the STO (10-11) surface (R-3) (slab thickness = 8.9 Å) was studied in r²SCAN, where its E<sub>surf</sub> equals 0.8 J m⁻².
A 2D form of indium monosulfide (R-3m) (3L) was studied in OFR2, where its CBM effective mass equals 0.21 mₑ.
The (110) surface of MgZn2Te3 (Cmc21) (12.8 Å film) was studied in r²SCAN, where its E<sub>surf</sub> equals 0.3 J m⁻².
Within r²SCAN+rVV10, a Bi substitutional on Sn in SnSbAs<sub>2</sub> (R3m) (1 of 7 replaced) is found to have an electronic density of states near the Fermi level (within about 0.4 eV) of 0.373 states/eV per atom.